LiPoO2Br in P21/m, (010) surface, 6.1 Å film by r2SCAN => calculated E_gap 3.2 eV
SnSi3 in Imm2 by HSE06 => calculated E_gap 0.7 eV
Li3UO4 in I4/mmm, (100) surface, 8.9 Å film by r2SCAN (remark: doubtful) => calculated E_gap 0.0 eV
FePbO3 in R-3, 2D form, 1 ML by LDA => calculated E_gap 0.0 eV